Crystal, Case, Method, Remark, Result
"loss of one H atom from adsorbed CNH to the surface, forming CN* and H*, on Si-terminated Mo₅Si₃(110)", -, harmonic transition-state theory on rev-vdW-DF2, this method missed its lab check on barriers, "log10 k_fwd (s⁻¹) at 200 °C 6.6; log10 k_fwd (s⁻¹) at 300 °C 7.7; log10 k_fwd (s⁻¹) at 400 °C 8.5; log₁₀(k_−1/s⁻¹), reverse step, per site with θ = 1 for each reacting adsorbate, T = 300 °C 3.1"
dissociation of adsorbed WOF into WO* and F* on Si-terminated t-WSi₂(112) (tetragonal), -, harmonic transition-state theory on r²SCAN+rVV10//rev-vdW-DF2, the same calculation in rev-vdW-DF2 missed its lab check on barriers, "log10 k_fwd (s⁻¹) at 200 °C 2.8; log10 k_fwd (s⁻¹) at 300 °C 4.5; log10 k_fwd (s⁻¹) at 400 °C 5.7; log₁₀(k_−1/s⁻¹), reverse step, per site with θ = 1 for each reacting adsorbate, T = 300 °C 1.5"
reaction Ta(N(CH3)2)(NH2)* → Ta(HN(CH3)2)(NH)* on N-terminated ε-TaN(10-11), -, harmonic transition-state theory on rev-vdW-DF2, this method missed its lab check on barriers, log10 k_fwd (s⁻¹) at 200 °C -2.2; log10 k_fwd (s⁻¹) at 300 °C 0.6; log10 k_fwd (s⁻¹) at 400 °C 2.6; common logarithm of the rate constant of the back reaction in s⁻¹ at 300 °C 2.9
CHCHCHC(ads) → CCHCHC(ads) + H(ads) on Si-terminated C54-phase TiSi₂(111), -, harmonic transition-state theory on optB88-vdW//rev-vdW-DF2, the same calculation in rev-vdW-DF2 missed its lab check on barriers; the surface itself rearranges, "log10 k_fwd (s⁻¹) at 200 °C 2.5; log10 k_fwd (s⁻¹) at 300 °C 4.5; log10 k_fwd (s⁻¹) at 400 °C 5.9; log₁₀(k_−1/s⁻¹), reverse step, per site with θ = 1 for each reacting adsorbate, T = 300 °C 6.5"
CH₃CH₂CH₂CH₂* → CH₃CH₂CH₂CH* + H* on Ni(111), -, harmonic transition-state theory on optB88-vdW//rev-vdW-DF2, the same calculation in rev-vdW-DF2 missed its lab check on barriers, "log10 k_fwd (s⁻¹) at 200 °C 9.0; log10 k_fwd (s⁻¹) at 300 °C 9.8; log10 k_fwd (s⁻¹) at 400 °C 10.3; log₁₀(k_−1/s⁻¹), reverse step, per site with θ = 1 for each reacting adsorbate, T = 300 °C 7.3"
reaction Co(Cp)* → Co(cyclo[CCHCHCHCH])* + H* on Co/Si-terminated CoSi(100), -, harmonic transition-state theory on r²SCAN+rVV10//rev-vdW-DF2, the same calculation in rev-vdW-DF2 missed its lab check on barriers; the slab's lower magnetic state isn't used, "log10 k_fwd (s⁻¹) at 200 °C 4.5; log10 k_fwd (s⁻¹) at 300 °C 5.9; log10 k_fwd (s⁻¹) at 400 °C 6.9; log₁₀(k_−1/s⁻¹), reverse step, per site with θ = 1 for each reacting adsorbate, T = 300 °C 11.1"
cyclo[CCCHCHCHCH]_ads → cyclo[CCCCHCHCH]_ads + H_ads at the iridium (211) surface, -, harmonic transition-state theory on optB88-vdW//rev-vdW-DF2, the same calculation in rev-vdW-DF2 missed its lab check on barriers, "log10 k_fwd (s⁻¹) at 200 °C 3.4; log10 k_fwd (s⁻¹) at 300 °C 5.2; log10 k_fwd (s⁻¹) at 400 °C 6.4; log₁₀(k_−1/s⁻¹), reverse step, per site with θ = 1 for each reacting adsorbate, T = 300 °C 2.4"
the reaction SiHF2* → SiHF* + F* on Ru/Si-terminated CsCl-type RuSi(110), -, harmonic transition-state theory on RPBE//rev-vdW-DF2, -, "log10 k_fwd (s⁻¹) at 200 °C -0.1; log10 k_fwd (s⁻¹) at 300 °C 2.2; log10 k_fwd (s⁻¹) at 400 °C 3.9; log₁₀(k_−1/s⁻¹), reverse step, per site with θ = 1 for each reacting adsorbate, T = 300 °C 9.7"
the reaction RuCl4* + Zn* → RuCl3* + ZnCl* on Ru(0001), -, harmonic transition-state theory on optB88-vdW//rev-vdW-DF2, "the same calculation in rev-vdW-DF2 missed its lab check on barriers; the saddle is only one stage's, and another may be higher; a lower path, on which other bonds change too, may exist; DFT didn't follow the whole path", "log₁₀(k_1/s⁻¹), forward step, per site with θ = 1 for each adsorbed reactant, T = 200 °C 5.4; log₁₀(k_1/s⁻¹), forward step, per site with θ = 1 for each adsorbed reactant, T = 300 °C 6.9; log₁₀(k_1/s⁻¹), forward step, per site with θ = 1 for each adsorbed reactant, T = 400 °C 7.9; log₁₀(k_−1/s⁻¹), reverse step, per site with θ = 1 for each reacting adsorbate, T = 300 °C 9.2"
"SiHF₂_ad → SiF₂_ad + H_ad on IrSi (011) (Si-terminated, axes b < a < c)", -, harmonic transition-state theory on r²SCAN+rVV10//rev-vdW-DF2, "the same calculation in rev-vdW-DF2 missed its lab check on barriers; the barrier may be far too high, as the path may not begin at the reactant's lowest pose", "log10 k_fwd (s⁻¹) at 200 °C 7.7; log10 k_fwd (s⁻¹) at 300 °C 8.5; log10 k_fwd (s⁻¹) at 400 °C 9.1; log₁₀(k_−1/s⁻¹), reverse step, per site with θ = 1 for each reacting adsorbate, T = 300 °C 5.0"
reaction cyclo[C(CH3)CH2CH2CHCH]* → MeCpH* + H* on Rh(211), MeCpH: 1-methylcyclopentadiene, harmonic transition-state theory on rev-vdW-DF2, this method missed its lab check on barriers, "log10 k_fwd (s⁻¹) at 200 °C 11.6; log10 k_fwd (s⁻¹) at 300 °C 11.8; log10 k_fwd (s⁻¹) at 400 °C 11.9; log₁₀(k_−1/s⁻¹), reverse step, per site with θ = 1 for each reacting adsorbate, T = 300 °C 6.9"
the reaction CH3CH2CC* → CH3CHCC* + H* on Co/Si-terminated CoSi2(110), -, harmonic transition-state theory on r²SCAN+rVV10//rev-vdW-DF2, the same calculation in rev-vdW-DF2 missed its lab check on barriers, "log10 k_fwd (s⁻¹) at 200 °C 4.2; log10 k_fwd (s⁻¹) at 300 °C 5.6; log10 k_fwd (s⁻¹) at 400 °C 6.6; log₁₀(k_−1/s⁻¹), reverse step, per site with θ = 1 for each reacting adsorbate, T = 300 °C 8.1"
the reaction Si(CH3)(OC(CH3)(CHC(CH3)(O)))* → SiOC(CH3)(CHC(CH3)(O))* + CH3* on Co(0001), -, harmonic transition-state theory on rev-vdW-DF2, this method missed its lab check on barriers, "log10 k_fwd (s⁻¹) at 200 °C -5.4; log10 k_fwd (s⁻¹) at 300 °C -2.1; log10 k_fwd (s⁻¹) at 400 °C 0.1; log₁₀(k_−1/s⁻¹), reverse step, per site with θ = 1 for each reacting adsorbate, T = 300 °C 3.7"
reaction TiI* + H* → Ti* + HI* on Si-terminated TiSi(210) (axes b < c < a), -, harmonic transition-state theory on optB88-vdW//rev-vdW-DF2, "the same calculation in rev-vdW-DF2 missed its lab check on barriers; probably too high; no saddle, and the path may rise further", "log₁₀(k_1/s⁻¹), forward step, per site with θ = 1 for each adsorbed reactant, T = 200 °C -10.6; log₁₀(k_1/s⁻¹), forward step, per site with θ = 1 for each adsorbed reactant, T = 300 °C -6.2; log₁₀(k_1/s⁻¹), forward step, per site with θ = 1 for each adsorbed reactant, T = 400 °C -3.1; log₁₀(k_−1/s⁻¹), reverse step, per site with θ = 1 for each reacting adsorbate, T = 300 °C 12.4"
the reaction SiH2OH* → SiH2* + OH* on W(110), -, harmonic transition-state theory on rev-vdW-DF2, this method missed its lab check on barriers, "log10 k_fwd (s⁻¹) at 200 °C 6.1; log10 k_fwd (s⁻¹) at 300 °C 7.2; log10 k_fwd (s⁻¹) at 400 °C 7.9; log₁₀(k_−1/s⁻¹), reverse step, per site with θ = 1 for each reacting adsorbate, T = 300 °C 5.3"
reaction Mo((CH3)3CN)2(N(CH3)2)2* → Mo((CH3)3CN)2(N(CH3)2)* + N(CH3)2* on Mo(110) precovered with 3.4 N(CH3)2 per nm², cell cross-section 1.75 nm^2, harmonic transition-state theory on rev-vdW-DF2, "this method missed its lab check on clean surfaces' barriers; may be too fast, as any rise to the separated fragments isn't counted", "log10 k_fwd (s⁻¹) at 200 °C -2.4; log10 k_fwd (s⁻¹) at 300 °C -1.0; log10 k_fwd (s⁻¹) at 400 °C 0.1; log10 of the reactive sticking coefficient at 300 °C, neglecting site blocking by the layer -15.9"